According to r2SCAN+rVV10, rhombohedral SmBr2F (space group R3m, rhombohedral) has an electron density of states mass of 1.1 m_e, an effective density of conduction states at 300 K of 2.8e+19 per cm³, a distance to the next conduction band of 1.11 eV, a hole mass of 1.1 m_e, a hole density of states mass of 1.7 m_e and an effective density of valence states at 300 K of 5.5e+19 per cm³.
According to r2SCAN+rVV10, triclinic K2SrAsS4 (space group P1, triclinic) has an electron density of states mass of 3.6 m_e, an effective density of conduction states at 300 K of 1.7e+20 per cm³, a distance to the next conduction band of 0.73 eV, a hole mass of 3.7 m_e, a hole density of states mass of 4.8 m_e and an effective density of valence states at 300 K of 2.6e+20 per cm³.
At the r2SCAN+U level, CsAcW2O7 (space group P4/mmm) shows an electron density of states mass of 12 m_e, an effective density of conduction states at 300 K of 9.9e+20 per cm³, a distance to the next conduction band of its spin of 0.00 eV, a hole mass of 2.1 m_e, a hole density of states mass of 5.1 m_e and an effective density of valence states at 300 K of 2.9e+20 per cm³.
According to r²SCAN, cubic LiBaLaTeO6 (space group F-43m, cubic) has an electron density of states mass of 11 m_e, an effective density of conduction states at 300 K of 9.2e+20 per cm³, a distance to the next conduction band of 0.01 eV, a hole mass of 2.1 m_e, a hole density of states mass of 7.2 m_e and an effective density of valence states at 300 K of 4.9e+20 per cm³.
According to r²SCAN, monoclinic SrHfSiO5 (space group C2/c, monoclinic) has an electron density of states mass of 0.82 m_e, an effective density of conduction states at 300 K of 1.8e+19 per cm³, a distance to the next conduction band of 0.33 eV, a hole mass of 1.4 m_e, a hole density of states mass of 8.0 m_e and an effective density of valence states at 300 K of 5.7e+20 per cm³.
At the r2SCAN+rVV10 level, monoclinic BaP2 (space group P2_1/c, monoclinic) shows an electron density of states mass of 0.59 m_e, an effective density of conduction states at 300 K of 1.1e+19 per cm³, a distance to the next conduction band of 0.33 eV, a hole mass of 0.95 m_e, a hole density of states mass of 1.1 m_e and an effective density of valence states at 300 K of 2.7e+19 per cm³.
At the r2SCAN+U level, SrCaCrNbO6 (space group Pc) shows an electron density of states mass of 3.0 m_e, an effective density of conduction states at 300 K of 1.3e+20 per cm³, a distance to the next conduction band of its spin of 0.00 eV, a hole mass of 12 m_e, a hole density of states mass of 14 m_e and an effective density of valence states at 300 K of 1.3e+21 per cm³.
According to r²SCAN, orthorhombic Na2CdTiF8 (space group Cmmm, orthorhombic) has an electron density of states mass of 15 m_e, an effective density of conduction states at 300 K of 1.5e+21 per cm³, a distance to the next conduction band of 0.13 eV, a hole mass of 1.9 m_e, a hole density of states mass of 6.0 m_e and an effective density of valence states at 300 K of 3.7e+20 per cm³.
At the r²SCAN level, rhombohedral mercuric silicofluoride (space group R-3, rhombohedral) shows an electron density of states mass of 0.70 m_e, an effective density of conduction states at 300 K of 1.5e+19 per cm³, a hole mass of 3.5 m_e, a hole density of states mass of 8.1 m_e, an effective density of valence states at 300 K of 5.8e+20 per cm³ and a distance to the next valence band of 0.13 eV.
According to r2SCAN+rVV10, monoclinic KPb2BiCl8 (space group P2/m, monoclinic) has an electron density of states mass of 1.7 m_e, an effective density of conduction states at 300 K of 5.4e+19 per cm³, a distance to the next conduction band of 0.04 eV, a hole mass of 1.0 m_e, a hole density of states mass of 0.98 m_e and an effective density of valence states at 300 K of 2.4e+19 per cm³.
According to r2SCAN+rVV10, HgCdPCl2 (space group C2/m) has an electron density of states mass of 0.63 m_e, an effective density of conduction states at 300 K of 1.3e+19 per cm³, a distance to the next conduction band of 1.13 eV, a hole mass of 0.84 m_e, a hole density of states mass of 2.5 m_e and an effective density of valence states at 300 K of 1e+20 per cm³.
At the r2SCAN+rVV10 level, Tl4La3NpS8 (space group R-3m) shows an electron density of states mass of 1.9 m_e, an effective density of conduction states at 300 K of 6.6e+19 per cm³, a distance to the next conduction band of its spin of 0.05 eV, a hole mass of 3.8 m_e, a hole density of states mass of 6.2 m_e and an effective density of valence states at 300 K of 3.8e+20 per cm³.
At the r²SCAN level, tetragonal Rb3BeH5 (space group I4/mcm, tetragonal) shows an electron density of states mass of 2.3 m_e, an effective density of conduction states at 300 K of 8.6e+19 per cm³, a distance to the next conduction band of 0.00 eV, a hole mass of 1.1 m_e, a hole density of states mass of 1.0 m_e and an effective density of valence states at 300 K of 2.7e+19 per cm³.
According to r²SCAN, monoclinic Ca3USc2As6 (space group C2/m, monoclinic) has an electron density of states mass of 12 m_e, an effective density of conduction states at 300 K of 1e+21 per cm³, a distance to the next conduction band of 0.15 eV, a hole mass of 1.7 m_e, a hole density of states mass of 2.7 m_e and an effective density of valence states at 300 K of 1.1e+20 per cm³.
At the r2SCAN+rVV10 level, tetragonal Ba8Sb4H2O (space group I4/mmm, tetragonal) shows an electron density of states mass of 0.34 m_e, an effective density of conduction states at 300 K of 4.9e+18 per cm³, a distance to the next conduction band of 0.12 eV, a hole mass of 0.46 m_e, a hole density of states mass of 1.1 m_e and an effective density of valence states at 300 K of 2.8e+19 per cm³.
At the r2SCAN+rVV10 level, rhombohedral Tl2SrInI6 (space group R3, rhombohedral) shows an electron density of states mass of 8.6 m_e, an effective density of conduction states at 300 K of 6.3e+20 per cm³, a distance to the next conduction band of its spin of 2.28 eV, a hole mass of 7.3 m_e, a hole density of states mass of 3.9 m_e and an effective density of valence states at 300 K of 1.9e+20 per cm³.